Computed values

| Compound | Case | Functional | Remark | Initial-state term of ΔE_B(Ti 2p3/2) relative to the substrate line [eV] |
|---|---|---|---|---|
| bare rutile TiO2(110) | surface Ti atom (bonded to 5 O, and to Cl of the adsorbate; 1.3 Å below the adsorbate-free surface's top heavy atom; one of 3 alike) beside the adsorbed product of the step TiCl4 → TiCl3* + Cl*, coverage 0.87 per nm² | r2SCAN ΔSCF on r2SCAN+rVV10 geometries | its lab check passed, but had no case like this; the product may have lower forms; less sure for a transition metal in a compound | 0.20 |